Computed values

SCAN predicts that Lu$_{5}$Si$_{3}$ (P6$_{3}$/mcm, no. 193) has a lattice constant a of 8.149 Å and a lattice constant c of 6.086 Å. In experiments on it, a = 8.241 Å (Mn5Si3 type).

BEEF-vdW gives L12 ThRh$_{3}$ a lattice constant a of 4.153 Å. Experimentally, ThRh3 (Pm-3m) has a = 4.11 Å (AuCu3 type, polycrystal, 298 K, about 2% off stoichiometry, Rh-poor, X-ray powder diffraction).

DFT-PBEsol predicts that TlCl (Pm-3m) (on the r2SCAN+rVV10 structure) (remark: on the structure from r²SCAN+rVV10) has an electronic permittivity of 5.72. When TlCl (Pm-3m) is measured, the electronic permittivity is 5.1 (CsCl type, infrared reflectivity oscillator fit).

HSE06+D3 gives KGaSnSe$_{4}$ (I222, no. 23) a volume of 28.9 Å³ per atom.